Computed values

With LAK, we obtain for AuLiCu2 (space group P4/mmm) a density of states within about 0.2 eV of the Fermi energy of 0.307 states/eV per atom and an average Fermi velocity of 8.068 10⁵ m/s.
Calculations on SrCu2Ga3 (space group P6/mmm) with WC yield a density of states within about 0.2 eV of the Fermi energy of 0.291 states/eV per atom.